| compound | space group | system | theory | result | experimental value |
|---|---|---|---|---|---|
| Ag | - | - | DFT (LDA) | elastic stiffness c44 64.58 GPa; Hill-averaged Poisson ratio 0.370; longitudinal acoustic velocity (polycrystalline average) 4.108 km/s; polycrystalline shear wave velocity 1.865 km/s; Debye temperature (elastic) 247.7 K | C44 = 46 GPa (fcc, single crystal), Poisson's ratio = 0.37 (fcc, 298 K), longitudinal speed of sound = 3.6 km/s (approximate), transverse speed of sound = 1.61 km/s (isotropic), Debye temperature = 215 K (fcc) |
| Al1 B1 N2 | Pmma, no. 51 | pressure: 4.5 GPa | rev-vdW-DF2 | a-axis length 6.123 Å; lattice parameter b 2.726 Å; c 5.010 Å; calculated density 2.614 g cm⁻³; average nearest-neighbor distance ⟨dNN⟩ 1.536 Å; shortest N nearest-neighbour distance 1.434 Å | - |
| ordered CaS₀.₅Te₀.₅ | P6̄m2, no. 187 | - | DFT (LDA) | lowest ω_opt(Γ) (< 0 if imaginary) 75.45 cm^-1; average electronic part of the relative permittivity 4.759 | - |
| MgAl | P-6m2 | - | MEAM (force field) | polycrystalline shear modulus in the Voigt-Reuss-Hill approximation 23.14 GPa; isotropic Young's modulus in the Voigt–Reuss–Hill (VRH) scheme 60.17 GPa; relative energy E_rel vs. the CuPt-type polymorph 13.85 meV per atom; Hill-averaged Poisson ratio 0.300; longitudinal acoustic velocity (polycrystalline average) 6.150 km/s; polycrystalline shear wave velocity 3.287 km/s | - |